UPt4Au (space group F-43m) was studied in MS1, where its calculated bandgap equals 0.00 eV. Measurements on it find a band gap of 0 eV (a metal, no gap).
CrO$_{6}$RbTe (space group P312) was studied in r2SCAN+SOC, where its calculated bandgap equals 0.66 eV.
Al$_{7}$Co$_{2}$Ni$_{3}$Pt$_{2}$ (space group P4/mmm) was studied in MACE-MPA-0 (machine-learned potential), where its ΔH$_{f}$ equals -0.72 eV/atom.
Within revM11, K$_{3}$SeTaTe$_{3}$ (space group R3m) is found to have a calculated bandgap of 6.28 eV.
Br$_{6}$PdS$_{2}$ (space group P-1) (at the lattice parameters of PdSe$_{2}$Br$_{6}$) was studied in rVV10 (remark: doubtful), where its hole eff. mass (directional harmonic avg.) equals 1.660 m_e.
Within PBEsol, Br$_{6}$CrCs$_{2}$In (space group Fm-3m) (remark: not the ground state) is found to have a maximum site-projected spin moment of 2.916 μ_B, a ν (Hill average) of 0.297, a longitudinal acoustic velocity (polycrystalline average) of 2.750 km s⁻¹, a S-wave velocity of the polycrystalline material of 1.478 km s⁻¹ and an elastic-constant Debye temperature T$_{D}$ of 152.7 K.
Within PBEsol, Ag$_{2}$CuSn (space group Fm-3m) (under an applied pressure of 4 GPa) is found to have a V/N of 16.4 Å3/atom.
Within EAM (force field), PdPt$_{7}$ (space group Fm-3m) (+2.25% equibiaxial strain in (001)) is found to have a V/N of 15.2 Å3/atom.